Computed values

[r²SCAN] NiPtGe (Pnma): bulk modulus B = 190 GPa, shear elastic modulus = 45 GPa, modulus of elasticity = 125 GPa
[r2SCAN+rVV10] Ag5Ga5Te6S4 (P2): crystal density = 5.64 g/cm^3, energy relative to competing phases = 37 meV/atom, atomization energy per atom = 3.31 eV atom⁻¹
[r²SCAN] Pa2NiIn4Te2 (I4/mmm): atomic volume = 25.5 Å³ per atom
[GGA-PBE] D022 VNi3 (I4/mmm), (110) surface, no spin: surface energy γ = 2.67 J m⁻²
[r²SCAN] LaNiGe (Pnma): atomic volume = 19.5 Å³ per atom
[r²SCAN] AlHF2 (P-1): atomic volume = 10.2 Å³ per atom
[r²SCAN] NaBa2H5 (I4mm): magnetization M = 0.00 μ_B/atom
[r²SCAN] marcasite-type copper diselenide: crystal density = 6.27 g/cm^3, atomization energy per atom = 3.12 eV atom⁻¹, DOS at E_F = 0.47 per eV per atom
[r2SCAN+D4] BiZnO2Cl (Pmmn): magnetization M = 0.00 μ_B/atom
[VASP (LDA)] InSb (Al knock-on, strain −2%): barrier height for the return path = 0.385 eV, pair relaxation volume = -22.2 Å³
[GGA-PBEsol] 1 µm, 1×10¹⁵ cm⁻³ doped Ga2AsP layer: ΔE_f relative to the binaries = 8.4 meV/atom
[DD-RSH-CAM] CaIn2O4 (Fd-3m), interstitial H: acceptor charge transition level (CTL) of the defect above E_V in DD-RSH-CAM = 4.94 eV
[r²SCAN] Lu5ScGa10O24 (C2): atomic volume = 11.3 Å³ per atom
[HSE] NbIO6 (R-3): calculated energy band gap = 3.22 eV
[PET-MAD (on structures that it relaxed, not DFT)] Zr2BeAs2 (P-6m2), (10-11) face: MLIP activation barrier E_a for N2 dissociation from the gas phase at MLIP-optimized geometries = 0.00 eV, MLIP activation barrier E_a for dissociation of adsorbed N2 at MLIP-optimized geometries = 1.30 eV
[r²SCAN] thorium tungstate (P-3m1): electron DOS mass = 4.28 m₀, electron effective mass in the lightest direction = 1.20 m₀, electron effective mass in the heaviest direction = 12.33 m₀, energy of the next band above the CBM at the same k-point, relative to the CBM = 0.00 eV, hole density-of-states effective mass = 15.68 m₀, hole effective mass in the lightest direction = 4.18 m₀